First-principles data

With DFT (r2SCAN), we obtain for Rb3LuNb2O8 (P-3m1) a net magnetic moment μ of 0.00 μB/atom.